Ti7FeN2 [Fm-3m] / PBEsol+SOC (remark: not the ground state) / density of states within about 0.2 eV of the Fermi level: 0.901 states/eV per atom / largest spin moment on one atom: 2.307 μB / largest orbital moment on one atom, in size: 0.059 μB
YMnNiP2 [I-4m2] / PBEsol+SOC / density of states within about 0.2 eV of the Fermi level: 0.753 states/eV per atom
V7Rh [I4/mmm] / DFT (PBEsol) / density of states within about 0.2 eV of the Fermi level: 0.845 states/eV per atom
MnFe2Al3 [Cmmm] / DFT-LDA / density of states within about 0.2 eV of the Fermi level: 0.987 states/eV per atom / spin polarisation near the Fermi level: -60.09 % / largest spin moment on one atom: 2.028 μB
PdPtGe [P63mc] / DFT-LDA / density of states within about 0.2 eV of the Fermi level: 0.341 states/eV per atom
ZrFe5B2 [Immm], spins ferromagnetic / HSE06 hybrid DFT / density of states within about 0.2 eV of the Fermi level: 0.316 states/eV per atom / spin polarisation near the Fermi level: -1.87 % / largest spin moment on one atom: 2.825 μB
TiZrVTe6 [Cm], -0.8% biaxial strain in the (001) plane / r2SCAN meta-GGA / density of states within about 0.2 eV of the Fermi level: 0.369 states/eV per atom / spin polarisation near the Fermi level: 43.21 % / largest spin moment on one atom: 1.892 μB
UNi2 [Cmcm] / optPBE-vdW / density of states within about 0.2 eV of the Fermi level: 2.030 states/eV per atom
CuAsSe4 [C2/m] / AM05 / density of states within about 0.2 eV of the Fermi level: 0.503 states/eV per atom
Cu2CrGeSe4 [I-42m], -3% biaxial strain in the (001) plane / r2SCAN meta-GGA / density of states within about 0.2 eV of the Fermi level: 0.443 states/eV per atom / spin polarisation near the Fermi level: 62.91 % / largest spin moment on one atom: 3.602 μB
VTiNbS6 [R3], on the lattice of VHfNbS6 / rev-vdW-DF2 / density of states within about 0.2 eV of the Fermi level: 0.562 states/eV per atom / spin polarisation near the Fermi level: 48.52 % / largest spin moment on one atom: 1.198 μB
ScHf2As [Cmcm] / r2SCAN meta-GGA / density of states within about 0.2 eV of the Fermi level: 0.855 states/eV per atom / shear modulus (Hill average): 57.14 GPa / Young's modulus (Hill average): 146.3 GPa / Poisson's ratio (Hill average): 0.280 / longitudinal speed of sound in a polycrystal: 4.399 km/s / transverse speed of sound in a polycrystal: 2.432 km/s
Co6BPb2 [P-62m] / DFT (PBEsol) / density of states within about 0.2 eV of the Fermi level: 1.459 states/eV per atom / spin polarisation near the Fermi level: -74.96 % / largest spin moment on one atom: 1.208 μB
Ti6CoNi [P-6m2] / SCAN / density of states within about 0.2 eV of the Fermi level: 1.360 states/eV per atom
CaIrO3 [P6322], +0.5% biaxial strain in the (0001) plane / r²SCAN+SOC / density of states within about 0.2 eV of the Fermi level: 0.346 states/eV per atom / energy relative to the unstrained cell: 0.385 meV/atom / mean in-plane stress, positive in tension: 0.891 GPa
HfPd [P4/nmm], +1.5% biaxial strain in the (110) plane / r2SCAN meta-GGA / density of states within about 0.2 eV of the Fermi level: 0.798 states/eV per atom / energy relative to the unstrained cell: 7.122 meV/atom / mean in-plane stress, positive in tension: 3.905 GPa
LiTiPb2O6 [R3], -3% uniaxial strain along [1-100] / DFT (PBEsol) / density of states within about 0.2 eV of the Fermi level: 0.283 states/eV per atom / energy relative to the unstrained cell: 5.216 meV/atom / uniaxial stress, positive in tension: -4.201 GPa
hexagonal TaSi2, +1% uniaxial strain along [11-20] / HSE06 hybrid DFT / density of states within about 0.2 eV of the Fermi level: 0.251 states/eV per atom
Pt2Cu2Mn [R-3m], on the lattice of Pt2Cu2Al / WC / density of states within about 0.2 eV of the Fermi level: 0.704 states/eV per atom / spin polarisation near the Fermi level: -32.33 % / largest spin moment on one atom: 3.527 μB
Sc4RuIr [I422], at 4 GPa / TM / density of states within about 0.2 eV of the Fermi level: 0.935 states/eV per atom
Ga3BN2P2 [P3m1] / LAK / density of states within about 0.2 eV of the Fermi level: 0.039 states/eV per atom
Cu3SbSe4 [I-42m], -2.25% biaxial strain in the (110) plane, other dimensions held / DFT (PBEsol) / density of states within about 0.2 eV of the Fermi level: 0.286 states/eV per atom / energy relative to the unstrained cell: 11.70 meV/atom / mean in-plane stress, positive in tension: -3.824 GPa
Lu3PBi2 [P-3m1], on the lattice of Y3PBi2 / vdW-DF / density of states within about 0.2 eV of the Fermi level: 0.207 states/eV per atom
Hf2Zr3N4 [P-3m1], +1.5% biaxial strain in the (0001) plane / DFT-LDA (remark: doubtful: the average over energy may be far from the value at the Fermi level itself, and can even change the other way) / density of states within about 0.2 eV of the Fermi level: 0.498 states/eV per atom
Pb2NbTaO6 [P4/mmm] / WC / density of states within about 0.2 eV of the Fermi level: 0.408 states/eV per atom
Co2Ag2Cu3 [R3m] / DFT-LDA / density of states within about 0.2 eV of the Fermi level: 0.828 states/eV per atom / spin polarisation near the Fermi level: -61.28 % / largest spin moment on one atom: 1.559 μB
TaWS2Se2 [R3m] / optB88-vdW / density of states within about 0.2 eV of the Fermi level: 0.447 states/eV per atom
AlWTiHf2N5 [Imm2], +2% uniaxial strain along [010] / r2SCAN meta-GGA / density of states within about 0.2 eV of the Fermi level: 0.360 states/eV per atom / energy relative to the unstrained cell: 6.263 meV/atom / uniaxial stress, positive in tension: 9.666 GPa
W2CoAl3 [R-3m], +3% biaxial strain in the (0001) plane, other dimensions held / BLYP / density of states within about 0.2 eV of the Fermi level: 0.324 states/eV per atom
PbCdTe2 [Amm2] / r²SCAN+rVV10 / density of states within about 0.2 eV of the Fermi level: 0.127 states/eV per atom
CaRuC [P4/nmm], at 3 GPa / v2-sregTM / density of states within about 0.2 eV of the Fermi level: 0.479 states/eV per atom
Cd3Y3AgCuZn [P-6] / r2SCAN meta-GGA / density of states within about 0.2 eV of the Fermi level: 0.681 states/eV per atom